- Y<sub>5</sub>Ge<sub>3</sub> (P6<sub>3</sub>/mcm, No. 193): r²SCAN bulk modulus K 74 GPa
- HfZr2 (P6/mmm), (10-11) surface: r²SCAN E<sub>surf</sub> 1.9 J m-2
- Ti<sub>4</sub>Fe<sub>3</sub>Co (0001) (R-3m, No. 166): r²SCAN vacuum work function 3.9 eV
- ordered W<sub>0.5</sub>Mo<sub>0.5</sub>Se<sub>2</sub> (Pm, No. 6): r2SCAN+rVV10 crystal density 7.97 g/cm3, energy relative to competing phases 1 meV atom⁻¹, crystal binding energy relative to isolated atoms 4.89 eV/atom